Relaxed structures from a DFT study of MoOCl4 adsorbed on Si-terminated Mo3Si(110) precovered with 5.2 I per nm²

They can include metastable forms and reference structures, such as a clean host or a free molecule. Learned potentials proposed many of the starting structures, and made any amorphous part.

A slab (Cl4I7Mo49OSi24, net moment 1.1 μB), relaxed in rev-vdW-DF2 with the first 32 atoms held:
85
Lattice="11.9807 0 0 -3.9936 11.2955 0 0 0 27.5" pbc="T T F"
Si 5.99 0 6
Si 9.984 1.412 6
Si 1.997 2.824 6
Si 5.99 4.236 6
Si -1.997 5.648 6
Si 1.997 7.06 6
Si 5.99 8.472 6
Si -1.997 9.884 6
Mo 0.499 0.706 6.865
Mo 3.494 0.706 6.865
Mo -0.499 3.53 6.865
Mo 8.486 3.53 6.865
Mo 4.493 6.354 6.865
Mo 7.488 6.354 6.865
Mo 0.499 9.178 6.865
Mo 3.494 9.178 6.865
Mo 7.987 0.706 7.729
Mo 5.99 2.118 7.729
Mo 3.994 3.53 7.729
Mo 1.997 4.942 7.729
Mo 0 6.354 7.729
Mo -1.997 7.766 7.729
Mo 7.987 9.178 7.729
Mo 5.99 10.589 7.729
Mo 1.498 2.118 8.594
Mo 10.483 2.118 8.594
Mo 6.489 4.942 8.594
Mo 9.485 4.942 8.594
Mo 2.496 7.766 8.594
Mo 5.491 7.766 8.594
Mo -1.498 10.589 8.594
Mo 1.498 10.589 8.594
Si 11.973 0.004 9.431
Si 3.994 1.41 9.428
Si 7.983 2.807 9.447
Si -0.003 4.244 9.439
Si 3.982 5.644 9.431
Si 7.987 7.062 9.441
Si 3.989 9.887 9.438
Si 0.001 8.476 9.451
Mo 9.405 0.62 10.334
Mo 5.441 3.443 10.296
Mo 2.544 3.625 10.325
Mo 1.433 6.288 10.329
Mo -1.448 6.435 10.324
Mo -2.555 9.096 10.325
Mo 6.546 9.272 10.312
Mo 6.551 0.783 10.355
Mo 1.998 0.712 11.107
Mo -0.003 2.119 11.109
Mo 9.972 3.515 11.135
Mo 7.979 4.915 11.147
Mo 5.986 6.331 11.096
Mo 3.995 7.767 11.118
Mo 0.012 10.608 11.123
Mo 2.009 9.203 11.163
Mo 4.381 1.984 12.08
Mo 0.382 4.778 12.117
Mo 3.629 5.113 12.113
Mo 8.392 7.574 12.107
Mo -0.379 7.921 12.12
Mo 7.638 10.752 12.1
Mo 7.572 2.243 12.242
Mo 4.368 10.385 12.198
Si 6.018 8.463 12.637
Si 9.944 1.385 12.686
Si 1.975 2.884 12.686
Si 5.915 4.157 12.657
Si -1.987 5.692 12.704
Si 1.935 7.05 12.709
Si -2.033 9.875 12.69
Si 5.95 0.054 12.819
O 1.782 11.143 14.515
Cl 4.373 10.056 14.634
I 11.337 0.527 14.769
I 3.231 2.061 14.793
I -0.66 4.793 14.841
I 3.24 6.136 14.806
I 7.263 7.629 14.801
I -0.859 8.903 14.819
I 7.536 2.508 15.09
Mo 2.656 11.172 16.132
Cl 2.045 9.092 16.899
Cl 8.464 0.129 17.521
Cl 5.103 0.924 17.467

A slab (Cl4I7Mo49OSi24), relaxed in rev-vdW-DF2 with the first 32 atoms held:
85
Lattice="11.9807 0 0 -3.9936 11.2955 0 0 0 27.5" pbc="T T F"
Si 5.99 0 6
Si 9.984 1.412 6
Si 1.997 2.824 6
Si 5.99 4.236 6
Si -1.997 5.648 6
Si 1.997 7.06 6
Si 5.99 8.472 6
Si -1.997 9.884 6
Mo 0.499 0.706 6.865
Mo 3.494 0.706 6.865
Mo -0.499 3.53 6.865
Mo 8.486 3.53 6.865
Mo 4.493 6.354 6.865
Mo 7.488 6.354 6.865
Mo 0.499 9.178 6.865
Mo 3.494 9.178 6.865
Mo 7.987 0.706 7.729
Mo 5.99 2.118 7.729
Mo 3.994 3.53 7.729
Mo 1.997 4.942 7.729
Mo 0 6.354 7.729
Mo -1.997 7.766 7.729
Mo 7.987 9.178 7.729
Mo 5.99 10.589 7.729
Mo 1.498 2.118 8.594
Mo 10.483 2.118 8.594
Mo 6.489 4.942 8.594
Mo 9.485 4.942 8.594
Mo 2.496 7.766 8.594
Mo 5.491 7.766 8.594
Mo -1.498 10.589 8.594
Mo 1.498 10.589 8.594
Si 3.989 1.397 9.428
Si 7.98 2.805 9.414
Si -0.001 4.238 9.434
Si 7.998 7.075 9.442
Si 0.013 8.456 9.418
Si 3.98 9.89 9.433
Si 3.979 5.66 9.462
Si 7.974 11.285 9.455
Mo 9.421 0.626 10.328
Mo 5.422 3.479 10.279
Mo 2.54 3.608 10.331
Mo -1.438 6.431 10.319
Mo -2.553 9.129 10.338
Mo 6.52 9.228 10.347
Mo 6.543 0.787 10.395
Mo 1.453 6.242 10.351
Mo 1.995 0.692 11.145
Mo 0.018 2.118 11.111
Mo 9.981 3.517 11.122
Mo 7.98 4.945 11.079
Mo 5.988 6.38 11.134
Mo 1.992 9.175 11.099
Mo -0.036 10.556 11.098
Mo 4.004 7.775 11.176
Mo 4.404 2.027 12.032
Mo 7.679 2.358 12.127
Mo 8.38 7.676 12.081
Mo -0.404 7.952 12.061
Mo 4.385 10.394 12.1
Mo 7.582 10.669 12.111
Mo 0.342 4.697 12.194
Mo 3.587 5.028 12.247
Si 5.995 4.29 12.633
Si 9.969 1.386 12.684
Si -1.969 5.654 12.662
Si 2.008 7 12.676
Si 1.956 11.228 12.745
Si 1.993 2.803 12.757
Si 6.037 8.497 12.891
Si -2.032 9.849 12.88
O 5.063 0.966 13.752
Mo 4.852 2.927 14.389
Cl 7.362 2.73 14.553
I 8.693 6.495 14.693
I 0.715 7.942 14.695
I 11.188 0.499 14.771
Cl 3.881 5.139 14.751
I 3.553 10.479 14.77
Cl 2.455 2.302 14.854
I -0.11 4.386 14.915
I 5.817 8.018 15.5
I -1.761 10.148 15.47
Cl 5.028 2.252 16.641

A slab (Cl4I7Mo49OSi24, net moment 1.1 μB), relaxed in rev-vdW-DF2 with the first 32 atoms held:
85
Lattice="11.9807 0 0 -3.9936 11.2955 0 0 0 27.5" pbc="T T F"
Si 5.99 0 6
Si 9.984 1.412 6
Si 1.997 2.824 6
Si 5.99 4.236 6
Si -1.997 5.648 6
Si 1.997 7.06 6
Si 5.99 8.472 6
Si -1.997 9.884 6
Mo 0.499 0.706 6.865
Mo 3.494 0.706 6.865
Mo -0.499 3.53 6.865
Mo 8.486 3.53 6.865
Mo 4.493 6.354 6.865
Mo 7.488 6.354 6.865
Mo 0.499 9.178 6.865
Mo 3.494 9.178 6.865
Mo 7.987 0.706 7.729
Mo 5.99 2.118 7.729
Mo 3.994 3.53 7.729
Mo 1.997 4.942 7.729
Mo 0 6.354 7.729
Mo -1.997 7.766 7.729
Mo 7.987 9.178 7.729
Mo 5.99 10.589 7.729
Mo 1.498 2.118 8.594
Mo 10.483 2.118 8.594
Mo 6.489 4.942 8.594
Mo 9.485 4.942 8.594
Mo 2.496 7.766 8.594
Mo 5.491 7.766 8.594
Mo -1.498 10.589 8.594
Mo 1.498 10.589 8.594
Si 11.969 0.001 9.429
Si 3.991 1.424 9.431
Si 0.002 4.239 9.446
Si 3.983 5.652 9.429
Si 7.99 7.063 9.433
Si 0 8.46 9.445
Si 3.992 9.892 9.438
Si 7.99 2.832 9.451
Mo 9.421 0.646 10.323
Mo 6.547 0.793 10.318
Mo 5.433 3.453 10.323
Mo 2.548 3.626 10.328
Mo -1.429 6.417 10.334
Mo -2.556 9.093 10.312
Mo 6.533 9.272 10.315
Mo 1.418 6.259 10.355
Mo 1.993 0.69 11.096
Mo 0 2.129 11.131
Mo 8 4.955 11.129
Mo 5.992 6.356 11.109
Mo 3.987 7.763 11.114
Mo 1.993 9.175 11.12
Mo 0.006 10.588 11.109
Mo 10.001 3.557 11.179
Mo 4.403 1.92 12.093
Mo 7.609 2.266 12.129
Mo 3.65 5.118 12.11
Mo 8.364 7.625 12.077
Mo -0.391 7.89 12.142
Mo 4.377 10.432 12.114
Mo 7.614 10.758 12.099
Mo 0.37 4.735 12.29
Si 2.023 2.8 12.647
Si 6.004 0.042 12.697
Si 9.927 1.382 12.709
Si 5.961 4.222 12.69
Si 1.943 7.049 12.703
Si 5.964 8.542 12.675
Si -2.057 9.87 12.679
Si -2.004 5.748 12.771
O 0.33 4.559 14.343
I 11.277 0.415 14.798
I 3.319 1.985 14.758
I 7.09 3.159 14.838
I 3.315 6.103 14.79
I 7.173 7.706 14.805
I -0.828 9.048 14.811
I 3.343 10.414 14.84
Cl 9.752 5.559 15.084
Mo -0.172 4.6 16.037
Cl 10.38 3.08 16.986
Cl 0.156 6.566 17.142
Cl 1.581 3.645 17.208

A slab (Cl4I7Mo49OSi24), relaxed in rev-vdW-DF2 with the first 32 atoms held:
85
Lattice="11.9807 0 0 -3.9936 11.2955 0 0 0 27.5" pbc="T T F"
Si 5.99 0 6
Si 9.984 1.412 6
Si 1.997 2.824 6
Si 5.99 4.236 6
Si -1.997 5.648 6
Si 1.997 7.06 6
Si 5.99 8.472 6
Si -1.997 9.884 6
Mo 0.499 0.706 6.865
Mo 3.494 0.706 6.865
Mo -0.499 3.53 6.865
Mo 8.486 3.53 6.865
Mo 4.493 6.354 6.865
Mo 7.488 6.354 6.865
Mo 0.499 9.178 6.865
Mo 3.494 9.178 6.865
Mo 7.987 0.706 7.729
Mo 5.99 2.118 7.729
Mo 3.994 3.53 7.729
Mo 1.997 4.942 7.729
Mo 0 6.354 7.729
Mo -1.997 7.766 7.729
Mo 7.987 9.178 7.729
Mo 5.99 10.589 7.729
Mo 1.498 2.118 8.594
Mo 10.483 2.118 8.594
Mo 6.489 4.942 8.594
Mo 9.485 4.942 8.594
Mo 2.496 7.766 8.594
Mo 5.491 7.766 8.594
Mo -1.498 10.589 8.594
Mo 1.498 10.589 8.594
Si 3.988 1.421 9.418
Si 7.973 2.81 9.446
Si -0.003 4.23 9.429
Si 3.992 5.646 9.418
Si 7.998 7.083 9.428
Si 4.005 9.897 9.449
Si -3.975 11.287 9.424
Si -0.005 8.476 9.46
Mo 9.438 0.664 10.344
Mo 6.531 0.756 10.345
Mo 5.428 3.458 10.316
Mo 2.541 3.623 10.318
Mo 1.438 6.27 10.311
Mo -1.444 6.415 10.331
Mo 6.564 9.272 10.325
Mo -2.544 9.083 10.427
Mo 2.004 0.715 11.089
Mo -0.011 2.112 11.149
Mo 9.98 3.519 11.128
Mo 7.989 4.945 11.089
Mo 5.997 6.369 11.122
Mo 3.974 7.771 11.07
Mo 0.018 10.605 11.126
Mo 1.986 9.19 11.164
Mo 4.385 1.944 12.068
Mo 7.56 2.227 12.086
Mo 0.419 4.769 12.13
Mo 3.627 5.141 12.087
Mo 4.388 10.52 12.097
Mo 7.603 10.84 12.073
Mo 8.328 7.551 12.198
Mo -0.415 7.79 12.167
Si 5.948 8.493 12.625
Si 2.01 2.863 12.669
Si 5.925 4.249 12.662
Si 9.983 5.573 12.7
Si 1.995 7.073 12.701
Si -1.937 9.948 12.773
Si 6.007 0.041 12.876
Si 9.917 1.423 12.876
O -1.176 8.826 13.823
Cl 0.132 4.92 14.547
Cl 8.2 7.673 14.642
I 7.12 3.426 14.746
Mo -1.522 6.973 14.671
I -3.397 11.012 14.712
I 3.392 2.171 14.758
I 3.395 6.04 14.775
I 4.937 9.506 14.763
I 10.151 1.97 15.428
I 1.665 10.796 15.37
Cl 0.167 7.617 16.111
Cl 9.58 5.529 16.3

A slab (Cl4I7Mo49OSi24, net moment 0.5 μB), relaxed in rev-vdW-DF2 with the first 32 atoms held:
85
Lattice="11.9807 0 0 -3.9936 11.2955 0 0 0 27.5" pbc="T T F"
Si 5.99 0 6
Si 9.984 1.412 6
Si 1.997 2.824 6
Si 5.99 4.236 6
Si -1.997 5.648 6
Si 1.997 7.06 6
Si 5.99 8.472 6
Si -1.997 9.884 6
Mo 0.499 0.706 6.865
Mo 3.494 0.706 6.865
Mo -0.499 3.53 6.865
Mo 8.486 3.53 6.865
Mo 4.493 6.354 6.865
Mo 7.488 6.354 6.865
Mo 0.499 9.178 6.865
Mo 3.494 9.178 6.865
Mo 7.987 0.706 7.729
Mo 5.99 2.118 7.729
Mo 3.994 3.53 7.729
Mo 1.997 4.942 7.729
Mo 0 6.354 7.729
Mo -1.997 7.766 7.729
Mo 7.987 9.178 7.729
Mo 5.99 10.589 7.729
Mo 1.498 2.118 8.594
Mo 10.483 2.118 8.594
Mo 6.489 4.942 8.594
Mo 9.485 4.942 8.594
Mo 2.496 7.766 8.594
Mo 5.491 7.766 8.594
Mo -1.498 10.589 8.594
Mo 1.498 10.589 8.594
Si 11.978 -0.001 9.444
Si 3.989 1.409 9.434
Si 7.983 2.817 9.437
Si -0.008 4.247 9.43
Si 3.984 5.651 9.441
Si 7.986 7.067 9.441
Si -0.005 8.469 9.44
Si 3.994 9.884 9.439
Mo 9.428 0.624 10.331
Mo 6.563 0.778 10.321
Mo 5.426 3.455 10.318
Mo 2.53 3.631 10.312
Mo 1.437 6.272 10.336
Mo -1.443 6.441 10.332
Mo -2.556 9.106 10.329
Mo 6.541 9.262 10.332
Mo 2.003 0.719 11.143
Mo 0.007 2.131 11.113
Mo 9.979 3.527 11.121
Mo 7.98 4.935 11.119
Mo 5.978 6.335 11.121
Mo 3.985 7.752 11.128
Mo 1.994 9.172 11.125
Mo 0.004 10.593 11.129
Mo 4.418 2.027 12.053
Mo 7.601 2.268 12.117
Mo 0.383 4.763 12.112
Mo 8.383 7.596 12.101
Mo -0.366 7.939 12.128
Mo 4.378 10.412 12.12
Mo 7.621 10.752 12.12
Mo 3.611 5.045 12.166
Si 5.98 0.066 12.703
Si 9.941 1.404 12.702
Si 2.063 2.899 12.688
Si 5.943 4.206 12.726
Si -2.014 5.699 12.698
Si 1.946 7.036 12.711
Si 5.975 8.519 12.697
Si -2.05 9.864 12.715
I 11.179 0.453 14.815
I -0.705 4.822 14.817
I 3.222 6.124 14.85
I 7.248 7.57 14.763
I -0.802 8.9 14.834
I 3.31 10.449 14.811
I 7.196 3.274 14.853
Cl -3.168 10.085 17.576
Cl 5.658 9.63 17.732
Cl 9.256 6.933 17.788
Cl 6.107 6.484 18.032
Mo 7.486 8.336 18.38
O 7.57 8.487 20.033
